DFT results

When the metal atom (of those within 4 Å) whose 1s level changes most at interstitial H (charge +1) in a-InZnO (In:Zn = 2:1) is calculated with HSE06 ΔSCF on r²SCAN geometries (remark: not checked against measurements; a learned potential made the glass; without the cell's charged background, about 0.2 eV higher per unit of positive charge; some sites include a lasting rearrangement of the glass), the In 3d binding energy minus its mean value in the defect-free film (averaged over 18 In sites) is 0.11 eV, the minimum In 3d core-level binding-energy shift over 18 In sites (relative to the In mean in the defect-free film) is -0.24 eV, the In 3d core-level binding energy shift relative to the In average in the defect-free film (maximum over 18 sites where the atom is In) is 0.63 eV, the mean In 3d binding energy of the 11 sites bound to 5 O minus that of all In atoms in the defect-free film is 0.18 eV and the mean In 3d binding energy of the 6 sites bound to 6 O minus that of all In atoms in the defect-free film is -0.01 eV.
When an In atom (with a share of the trapped electrons; neighbours O at 2.11, 2.18, 2.22 and 2.32 Å; nearest metal In at 2.96 Å; 2.6 Å from the defect) at interstitial H (charge -1; as a hydroxyl; nearest metals Ga at 2.4 Å, In at 2.5 Å, In at 2.6 Å, Ga at 3.1 Å and In at 3.2 Å) in a-InGaO (In:Ga = 1:1) is calculated with LAK ΔSCF on r²SCAN geometries (remark: not checked against measurements; a learned potential made the glass; metals trap two of the electrons, and in HSE06 such forms are almost never as stable as charge +1; includes a lasting rearrangement of the glass; without the cell's charged background, about 0.2 eV higher per unit of positive charge), the In 3d core-level binding energy shift relative to the In average in the defect-free film is -0.33 eV.